Computed values

low-density non-crystalline InGaZnO₄ (mass density 5.53 g/cm³), In atom (bonded to 6 O; 2.69 Å from the defect) at interstitial H (charge +1; as a hydroxyl; nearest metals Zn at 2.4 Å, Zn at 2.4 Å, Zn at 2.4 Å, Ga at 2.4 Å and In at 2.7 Å) by LAK on r2SCAN geometries (remark: such values missed their lab check, which had only other elements; a learned potential made the glass) → ¹¹⁵In C_Q 224 MHz